1. Sc2Co2Ni15 [R-3m]: r2SCAN meta-GGA average partial charge on scandium by Bader partitioning 1.69 e, average partial charge on cobalt by Bader partitioning 0.16 e, average partial charge on nickel by Bader partitioning -0.25 e
2. Na2ZnCoF7 [Imma, No. 74]: r²SCAN+U volume per atom 12.4 Å³/atom
3. MgAu4Zn2In [R-3m]: r2SCAN meta-GGA interband imaginary permittivity ε″ at 3 eV 5.2, interband imaginary permittivity ε″ at 5 eV 2.8
4. Ca3Mg7Ag2 [R-3m, No. 166]: r2SCAN meta-GGA average Bader volume of Ca 17.9 Å³, average Bader volume of Mg 21.5 Å³, average Bader volume of Ag 51.8 Å³
5. LaGa2Al2 [I4/mmm, No. 139]: r2SCAN meta-GGA real relative permittivity (n² − k²) at 633 nm -5.0, imaginary permittivity ε″ at 633 nm 26
6. NaCuF2 [R-3m, No. 166]: r2SCAN meta-GGA calculated smallest direct band-gap energy E_g,dir 2.98 eV
7. Ba2PdAuSb2 [P-6m2]: r²SCAN+rVV10 small-sphere absorption in water over the 400–700 nm range 19 μm²/μm³, small-sphere absorption in water over the 700–1350 nm range 7.7 μm²/μm³
8. Co2SbTe [P-6m2, No. 187]: r2SCAN meta-GGA net magnetization 0.67 μB per atom
9. CsTlHgTe2 [P2/c, No. 13]: r²SCAN+rVV10 principal component of the electric field gradient at the cesium site 1.75 ×10²¹ V/m², Cs-site field-gradient asymmetry parameter 0.58, magnitude of C_Q(Cs) 0.145 MHz, highest-frequency Cs NQR line 0.030 MHz, principal component of the electric field gradient at the thallium site 19.9 ×10²¹ V/m², Tl-site field-gradient asymmetry parameter 0.34
10. BSeS [P-1]: r²SCAN+rVV10 effective hole mass 27° away from the [10−1] direction 0.35 mₑ, effective hole mass 16° away from the [1−11] direction 2.1 mₑ, hole mass m_h at 19° off the b-axis 7.0 mₑ
11. HfMnGa2 [P4/mmm, No. 123]: r2SCAN meta-GGA partial DOS of Hf 5d states at E_F per eV and Hf atom 0.49, partial DOS of Mn 3d states at E_F per eV and Mn atom 0.58, partial DOS of Ga 4s states at E_F per eV and Ga atom 0.024, partial DOS of Ga 4p states at E_F per eV and Ga atom 0.12
12. Sc3ZrO [P4/mmm, No. 123]: r2SCAN meta-GGA average partial charge on scandium by Bader partitioning 1.06 e, average partial charge on zirconium by Bader partitioning -1.60 e, average partial charge on oxygen by Bader partitioning -1.57 e
13. C2H7NO3S [P21/c]: r²SCAN+rVV10 N 2p orbital occupancy per atom 4.0, occupied N 2p band center relative to the valence band maximum -6.70 eV, S 3p orbital occupancy per atom 1.5, occupied S 3p band center relative to the valence band maximum -5.79 eV
14. Cu12Ga3Ge [P4/mmm, No. 123]: r2SCAN meta-GGA Ge 4s orbital occupancy per atom 1.6, centroid of the occupied Ge 4s PDOS (E_F = 0) -9.14 eV, Ge 4p orbital occupancy per atom 3.4, centroid of the occupied Ge 4p PDOS (E_F = 0) -4.28 eV
15. Sc4Sb2O [I4/mmm, No. 139]: r2SCAN meta-GGA N(E_F) with SOC 0.53 per eV per atom
16. Ba4N2F [R-3m, No. 166]: r²SCAN+rVV10 small-sphere absorption in water over the 400–700 nm range 10 μm²/μm³, small-sphere absorption in water over the 700–1350 nm range 2.3 μm²/μm³
17. C18H21O6P [P1, No. 1]: r²SCAN+rVV10 formation energy from the elements -0.33 eV/atom
18. Rb2NbI6 [C2/m, No. 12]: r²SCAN+rVV10 shifted to the HSE06 gap calculated absorption onset relative to the band gap 0.97 eV, direct absorption onset at α = 10 μm⁻¹ 2.37 eV, direct optical absorption coefficient α at λ = 589 nm 0.23 per μm, theoretical maximum power conversion efficiency of a 0.5 μm thick solar cell from direct absorption 13.6 %
19. BaMnF6 [R-3m, No. 166]: r²SCAN+U site-resolved magnetic moment (Mn) 2.50 μB
20. La5RuGe2 [Pbam, No. 55]: r2SCAN meta-GGA (remark: metallic, and in good metals electrons carry most of the heat) bulk/shear modulus ratio 2.16, longitudinal speed of sound 3.56 km s⁻¹, v_t 1.91 km s⁻¹, average acoustic velocity 2.13 km s⁻¹, Θ_D 206 K, minimum lattice thermal conductivity κ_min 0.44 W/(m K)
21. Sc4Ir3Pt [P4/mmm]: r2SCAN meta-GGA unscreened free-carrier plasma energy ħω_p 5.14 eV, smallest eigenvalue of the unscreened plasma frequency tensor 3.61 eV, lowest bulk plasmon energy 12.62 eV, plasmonic figure of merit −ε′/ε″ at 633 nm 0.75, total solar absorptance of an opaque surface 37 %, T_lum (film thickness 10 nm) 43 %
22. GdPtSbO6 [P312, No. 149]: r2SCAN meta-GGA calculated smallest direct band-gap energy E_g,dir 2.85 eV, calculated energy gap including spin-orbit interaction 2.70 eV
23. Ca2Au4Al3Ge [P-4m2, No. 115]: r2SCAN meta-GGA volume per atom 20.2 Å³/atom
24. Fr2NaTlI6 [Fm-3m, No. 225]: r²SCAN+rVV10 shifted to the HSE06 gap refractive index in the long-wavelength limit 2.23, ε_∞ 4.97, refractive index at 589 nm 2.00, direct absorption onset at α = 1 μm⁻¹ 1.00 eV, calculated absorption onset relative to the band gap 0.36 eV, direct absorption onset at α = 10 μm⁻¹ 1.98 eV